## (10-10)-oriented In$_{2}$AlAs$_{3}$ surface (No. 164), thickness t = 10.2 Å
PBEsol results
near-Fermi-level density of states (DOS, window half-width ≈ 0.2 eV): 0.407 states/eV per atom

## (11-20)-oriented Pd$_{2}$CuIn surface (No. 156), thickness t = 4.4 Å
HSE06 results
remark: doubtful: it includes the strain energy of another functional's geometry
surface energy per unit area: 0.98 J/m^2

## NaN3 (R-3m), O substituting for N (4-fold site), 1 in 39
r2SCAN results
remark: doubtful: the cell's symmetry or starting geometry may have kept it from a lower structure
substitutional energy: 1.09 eV

## Na5Cl4Br (C2/m), (110) surface, 7.6 Å film
HISS results
EA: 1.70 eV

## LiZnCl$_{3}$, neutral vacant Cl site (2-fold site) in a sheet, supercell of 40 atoms
r2SCAN results
remark: doubtful
ionisation energy: 6.20 eV

## (1 1 0)-oriented Ti$_{3}$In surface (No. 225), thickness t = 4.6 Å
v2-sregTM results
remark: doubtful: the cells may differ in a second way, such as a distortion that only some of them made, so their differences needn't come from the stated change
near-Fermi-level density of states (DOS, window half-width ≈ 0.2 eV): 1.525 states/eV per atom
degree of spin polarisation around E$_{F}$: -0.64 %
highest spin moment of any atom: 0.075 μ_B

## (0 0 1)-oriented Fe$_{3}$Co$_{2}$Ni$_{7}$ surface (No. 5), thickness t = 6.0 Å
r2SCAN results
net magnetic moment μ: 1.47 μB/atom

## (11-20)-oriented Pb$_{4}$SnSSe$_{4}$ surface (No. 160), thickness t = 4.3 Å
HSE06 results
mean distance to the closest neighbouring atom: 2.766 Å
geometric slab thickness excluding atomic radii: 2.202 Å
separation of the closest pair of atoms: 2.632 Å

## TiCoPdGa (No. 119), neutral vacant Ti site, supercell size: 32 atoms, reference: pure elements
MACE-MPA-0 (machine-learned potential) results
E$_{form}$: 2.11 eV

## Zr$_{3}$TiRh$_{4}$ (No. 123)
PET-OMAD-S (machine-learned potential) results
remark: without LO-TO splitting
maximum zone-center phonon frequency (no LO-TO splitting): 249 1/cm

## four-layer hexagonal barium ruthenate, Fe at the Ru position, 1 out of 8
HSE06 results
total spin moment m$_{s}$ of the cell: 5.99 μ_B
highest spin moment of any atom: 4.053 μ_B

## In4Al2P3As3 (P3m1), neutral As-on-In antisite (site 4 of 4), 48-atom cell
DSH results
calculated maximum bandgap in the neighbourhood of the Fermi energy: 0.697 eV
calculated HOMO-LUMO energy gap ΔE$_{HL}$: 0.697 eV

## YAlO3 (Imma)
MACE-MPA-0 (machine-learned potential) results
θ$_{D}$ from the mean sound velocity: 603.7 K

## Sr2CdTeO6 (C2/m), neutral Li interstitial, 30-atom cell, from the pure elements
MACE-MPA-0+D3(BJ) (machine-learned potential) results
E$_{form}$: -0.55 eV

## In3Ga5P7As (Cm), Cd substituting for Ga (site 2 of 5), 1 in 10
r2SCAN results
calculated maximum bandgap in the neighbourhood of the Fermi energy: 1.181 eV
calculated HOMO-LUMO energy gap ΔE$_{HL}$: 0.000 eV

## (1 0 1)-oriented Hf$_{2}$MnB$_{2}$ surface (No. 127), thickness t = 8.7 Å
HSE06 results
net magnetic moment μ: 0.32 μB/atom